Al2Sc (space group Fd-3m), free-standing [110] NW (diameter 0.62 nm), modeled as a periodic Al6Sc3 cell of 9 atoms / RPBE on rescaled r2SCAN geometries (remark: not checked against measurements) / excess energy with respect to bulk at 0 K: 1.053 eV per atom / excess energy per unit nominal surface area at 0 K: 1.42 J m⁻²
an extra O atom in amorphous Hf41Si11N48, mean over cells / r2SCAN on a learned potential's geometries (remark: a learned potential made the glass; too high, as those sites weren't relaxed in DFT) / median energy of its other sites above the most stable: 3.14 eV